Calculated properties

| Formula | System | Method | Remark | Change in the ferromagnetic slab's spin moment on coating [μB per molecule] |
|---|---|---|---|---|
| bare Ni(111) substrate | ordered monolayer of the thiol C12H23F3S (R-SH → RS* + ½ H2, R = 12,12,12-trifluorododecyl), 4.81 × 10¹⁴ molecules/cm², 1 per cell | optB88-vdW on rev-vdW-DF2 geometries | not checked against measurements; uncertain by about 0.2 μB | -0.5 |